dissociation of adsorbed HF into adsorbed F and H on Si-terminated Mo<sub>3</sub>Si(110) precovered with 17.7 F per nm², A = 1.35 nm² by rev-vdW-DF2 (remark: this method missed its lab check on clean surfaces' barriers; the surface itself rearranges; the layer rearranges into a higher form than its reference, and a lower one may exist; the barrier may be too high, as the path starts above the reactants' lowest state) -> reverse E<sub>a</sub> relative to isolated adsorbed products 1.64 eV
Mn replacing Si at the NiSi<sub>2</sub>(111)/α-quartz SiO<sub>2</sub>(0001) coincidence interface (Si-terminated NiSi<sub>2</sub>, O-terminated SiO<sub>2</sub>), area per solute 0.88 nm², supercell with 7:4 surface cells, rotation angle 19.1°, in-plane strains in SiO<sub>2</sub> of 2.4% and 2.4% by RPBE (remark: not checked against measurements; an idealized interface, with no sites tried inside the SiO2; the partner has distorted) -> segregation energy at the most stable site, relative to a substitutional site in bulk NiSi<sub>2</sub> (negative = favorable segregation) 0.23 eV
o-hafnium dioxide in No. 29, (Sr<sub>Hf</sub>–C<sub>O</sub>) defect complex, charge -1, at a 3-fold site of O, C1 symmetry, local vibrational mode: the highest of 2, mainly a stretch of O-C by PBEsol at r2SCAN's lattice (remark: its lab check passed, but had no case like this) -> harmonic wavenumber ν̃ 907 1/cm
m-zirconium oxide, (Si<sub>Zr</sub>–C<sub>O</sub>) defect complex, charge -1, spin 1/2, on the O site with 4 Zr at a mean 2.21 Å, about C1 symmetry, nucleus: O with 3 Zr at 2.04 to 2.17 Å, 3.12 Å from the atom with the most spin by r2SCAN on HSE06 geometries (remark: this charge is never the stable one; in a test radical the isotropic part was over 25% off the all-electron value) -> ¹⁷O isotropic hyperfine coupling constant -7.90 MHz, A<sub>dip</sub>(¹⁷O) (A∥ = A<sub>iso</sub> + 2A_dip) -3.36 MHz
hexagonal tungsten(IV) selenide in No. 194, 2H, relaxed (pure) shear in the (0001)[1-100] system by r2SCAN+rVV10 -> linear-elastic shear modulus 15.9 GPa
amorphous Si3N4 with 4.3 NH2 and 4.3 NH per nm², band of the bend of NH bonded to Hf and Si (one mode per cell) at the reacting site after the step N-H* + Hf(NMe2)4 → N-Hf(NMe2)3* + HNMe2, 1.2 nm² cell by rev-vdW-DF2 (remark: such values missed their lab check in r2SCAN+rVV10; one small patch, and a learned potential made the glass; the product may have lower forms) -> band position (harmonic approximation) 1038 1/cm
luzonite Ga3AlAs4 in P-43m, Pt on Ga's site, an ordered alloy, with the pure elements as reservoirs by r2SCAN with HSE06 band edges (remark: not checked against measurements) -> formation energy ΔE<sub>f</sub> with the Fermi level at the center of the bandgap 2.04 eV, ground-state defect charge for E<sub>F</sub> − E<sub>V</sub> = E<sub>g</sub>/2 -1 e
amorphous SiO2 with 4.1 OH per nm², reaction (O)2ZrCl2* + H2O → (O)2ZrCl(OH)* + HCl (co-reactant's ligand exchange; following O-H* + ZrCl4 → O-ZrCl3* + HCl and then O-H* + O-ZrCl3* → (O)2ZrCl2* + HCl; the grafted Zr is bonded to two O and one OH of the surface), 1.45 nm² cell by r2SCAN+rVV10 (remark: one patch of a glass that a learned potential made) -> position of the slab's highest filled level on the vacuum scale following the reaction and release of any volatile product -8.32 eV, E<sub>LUMO</sub> of the reacted slab vs. vacuum (any gas-phase product removed) -2.41 eV, post-step minus pre-step surface dipole moment per cell (outward positive, any released gas excluded) 0.03 e Å
diamond(100)-(2×1), with one H on each dimer atom, after replacing 4.0 H per nm² by Cl, cell area 1.01 nm² by r2SCAN+rVV10 -> N<sub>broken</sub> (back bonds, per cell) 0
hexagonal gallium(III) nitride, (N<sub>i</sub>–Mn<sub>Ga</sub>) defect complex, charge 0, spin 5/2, about C1 symmetry, nucleus: Mn with 5 N at 1.89 to 2.07 Å, part of the defect and with the most spin by PBEsol on HSE06 geometries (remark: a state with opposed spins is lower; not HSE06's ground state) -> atomic spin population (Voronoi partitioning) 3.584 electrons
hafnium zirconate in No. 7, (O<sub>i</sub>–W<sub>Hf</sub>) defect complex, polar orthorhombic phase, Hf and Zr in alternate (001) planes, charge -1, spin 1/2, about C1 symmetry, nucleus: Zr with 7 O at 2.05 to 2.28 Å, 3.48 Å from the atom with the most spin by DD-PBE0 on HSE06 geometries (remark: hardly checked against measurements for such a metal; the isotropic part is numerically unsure by about 3 MHz; the isotropic part lacks core polarization) -> isotropic ⁹¹Zr HFCC -13.2 MHz
bixbyite indium sesquioxide, point defect Ir<sub>In</sub>, charge +3, spin 3/2, on the In site with 6 O at a mean 2.18 Å, about S6 symmetry, nucleus: In with 6 O at 2.12 to 2.29 Å, 6.11 Å from the atom with the most spin, mean of 6 alike by PBEsol on HSE06 geometries (remark: the isotropic part lacks core polarization) -> ¹¹⁵In isotropic hyperfine constant -2.46 MHz, axial component of the ¹¹⁵In hyperfine tensor, (A∥ − a<sub>iso</sub>)/2 0.23 MHz
[TeF<sub>4</sub>(OH)]− in water, distorted square-based pyramid, 2S+1 = 1 by B3LYP-D4/C-PCM with no outer waters -> largest harmonic vibrational wave number ν̃ 3725 1/cm
SiHCl3 adsorbed on bare MgO(100), coverage 0.71 per nm², intact by r2SCAN+rVV10 (remark: a bond of the surface opens) -> adsorbate net charge from Bader analysis -0.12 e, VL shift upon adsorption 1.00 eV
SiH(CH<sub>3</sub>)<sub>3</sub>(ads) → Si(CH<sub>3</sub>)<sub>3</sub>(ads) + H(ads) on Ir(111) with 1.9 nm⁻² of preadsorbed hexafluoroacetylacetonate, 1.61 nm² cell, hfac: hexafluoroacetylacetonate by r2SCAN+rVV10//rev-vdW-DF2 (remark: the same calculation in rev-vdW-DF2 missed its lab check on clean surfaces' barriers; any barrier to entering the layer is left out; the top lies below the separated reactants or products) -> transition-state energy referenced to the vapour-phase reactant -1.18 eV
rutile (titania), point defect Ga<sub>Ti</sub>, spin state with total moment 2 μB for defect charge +1 and 1 μB for defect charge 0 by HISS (remark: depends on the cell's size; the host also self-traps holes; such values missed their lab check) -> vertical optical ionization energy, hole to the valence band, initial charge state +1 2.39 eV
intermediate in the gas-phase formation of InBrCl<sub>2</sub> and BBr<sub>2</sub>Cl from InCl<sub>3</sub> and BBr<sub>3</sub> via ligand exchange, singlet state, old and new bonds both present by PW6B95-D3(BJ)//ωB97X-D3(BJ) (remark: not checked against measurements) -> 298 K enthalpy referenced to the isolated reactants -34.4 kJ/mol
interstitial B at the coincidence interface of Si-terminated CoSi2(111) with N-terminated wurtzite AlN(000-1), most stable interstitial site, one solute atom per 1.10 nm², matched at 9:13 surface cells, rotated by 13.9°, AlN strained by 0.7% and 0.7% by r2SCAN (remark: not checked against measurements; an idealized interface, with no sites tried inside the AlN; it's nearly two separate defects in one place; may depend strongly on the coverage) -> segregation energy from its most stable form, which pushes one Co off its site into an interstice, in bulk CoSi2 (negative if bound) -1.03 eV
the aqueous conversion of [Sc(SO4)(OH)(H2O)5] (pentagonal bipyramidal, singlet, ligand bound by 1 sulfuryl O) to [Sc(SO4)(OH)(H2O)3] (octahedral, singlet, ligand bound by 2 sulfuryl O), balanced by liquid water; ligand, in any protonation state: sulfate by PBE0-D3(BJ)/SMD//B3LYP-D4 with no outer waters (remark: not checked against measurements) -> standard Gibbs free energy change at 25 °C -14.0 kJ/mol
amorphous InZnO_x (In/Zn = 5/1), O atom (bonded to 4 In at 2.11 to 2.36 Å), quenched structure 3, no defects by r2SCAN (remark: such values missed their lab check; a learned potential made the glass) -> ¹⁷O QCC (C_Q) 1.94 MHz, electric field gradient asymmetry parameter 0.23
a shorted capacitor of wurtzite ZnO (0001) between RuAl(110) electrodes, 8 cation planes thick, CsCl-type RuAl strained to fit the film, abrupt single-domain model by RPBE on r2SCAN+rVV10 geometries (remark: not checked against measurements; the electrode is strained by up to 6.2%; an electrode reconstructed; carriers spilled into the film in r2SCAN+rVV10, so barriers and fields reflect a pinned band edge, not the interface) -> out-of-plane electric field E<sub>z</sub> inside the film (negative if antiparallel to P) 5.9 MV/cm
cubic cobalt monoaluminide in No. 221, randomly located aluminum vacancy defects (V_Al), 6% of Al sites or 2.8 defects per 100 total sites, initial magnetic moments parallel by PBEsol -> minimum Al–Al nearest-neighbor distance 2.74 Å, shortest Al–Co distance 2.37 Å, minimum Co–Co nearest-neighbor distance 2.59 Å
intermediate of the gas-phase ligand exchange MoH2(EtCp)2 + AlH3 → MoH3(EtCp) + AlH2(EtCp), singlet state, old and new bonds both present by PBE0-D3(BJ)//ωB97X-D3(BJ) (remark: not checked against measurements) -> 298 K enthalpy referenced to the isolated reactants -8.3 kJ/mol
hydrogen diffusion along the (001) Σ5 twist boundary in fcc Rh by RPBE (remark: the same calculation in r2SCAN missed its lab check) -> Q along [310] (formation + migration) 0.23 eV, Q along [-130] (formation + migration) 0.23 eV, activation energy difference relative to bulk diffusion, along the easiest direction -0.14 eV, E<sub>a</sub>,gb(min) − E<sub>a</sub>,bulk + ΔE<sub>seg</sub> -0.37 eV